crystal & symmetry & system & method & remark & Δ(1/κ) at 300 K [m K/kW] \\
\hline
β-trisilicon tetranitride & P6₃/m & substitutional C impurity at the N site, site: N 2c (3-fold axis), charge state: -1, 1E20 defects/cc, w/o free-carrier scattering, directional avg. & HSE06 (partly with r2SCAN force constants) + T-matrix and Boltzmann transport & the same calculation in r2SCAN missed its lab check on dopants that give free carriers; the defect's scattering is probably a little low; the change in the bonds probably reaches beyond the atoms calculated; this method makes the pure crystal's conductivity far too high & 0.69 \\